DFT results

OsAc5S4 in #87 / r²SCAN / crystal density: 8.17 g cm⁻³ / E_compound − E_competing phases: 42 meV/atom / cohesive energy of the solid: 5.56 eV per atom / density of states at the Fermi level: 0.72 per eV per atom
TaTi2C3 in #164 / r²SCAN / crystal density: 8.25 g cm⁻³ / E_compound − E_competing phases: 20 meV/atom / cohesive energy of the solid: 7.62 eV per atom / density of states at the Fermi level: 0.23 per eV per atom
CrB-type YGe in Cmcm / r²SCAN / crystal density: 5.90 g cm⁻³ / E_compound − E_competing phases: -37 meV/atom / cohesive energy of the solid: 4.98 eV per atom / density of states at the Fermi level: 0.44 per eV per atom
NbZr4Ge3 in #140 / r²SCAN / crystal density: 7.40 g cm⁻³ / E_compound − E_competing phases: 48 meV/atom / cohesive energy of the solid: 5.91 eV per atom / density of states at the Fermi level: 0.54 per eV per atom
Zn3BaO4 in #152 / r2SCAN+rVV10 / crystal density: 6.01 g cm⁻³ / E_compound − E_competing phases: 35 meV/atom / cohesive energy of the solid: 4.29 eV per atom
Hf8Ba7KN16 in #166 / r²SCAN / crystal density: 8.90 g cm⁻³ / E_compound − E_competing phases: 206 meV/atom / cohesive energy of the solid: 5.79 eV per atom / density of states at the Fermi level: 0.32 per eV per atom
InSc8SeS11 in #164 / r²SCAN / crystal density: 2.96 g cm⁻³ / cohesive energy of the solid: 5.31 eV per atom / density of states at the Fermi level: 0.313 per eV per atom
Ba4Zn2O in P4/nmm / GGA-PBEsol / crystal density: 5.34 g cm⁻³ / E_compound − E_competing phases: 37 meV/atom / density of states at the Fermi level: 0.62 per eV per atom
NiTaAg2Se4 in #111 / r²SCAN / crystal density: 5.91 g cm⁻³ / E_compound − E_competing phases: 47 meV/atom / cohesive energy of the solid: 4.05 eV per atom
Pt8PTe7 in Cm / r²SCAN / crystal density: 11.03 g cm⁻³ / E_compound − E_competing phases: 45 meV/atom / cohesive energy of the solid: 4.42 eV per atom / density of states at the Fermi level: 0.41 per eV per atom
Ga2Fe2S5 in #194 / r2SCAN+rVV10 / crystal density: 4.03 g cm⁻³ / E_compound − E_competing phases: 41 meV/atom / cohesive energy of the solid: 4.14 eV per atom / density of states at the Fermi level: 0.56 per eV per atom
KB4P5 in #17 / r²SCAN / crystal density: 2.77 g cm⁻³ / E_compound − E_competing phases: 77 meV/atom / cohesive energy of the solid: 4.67 eV per atom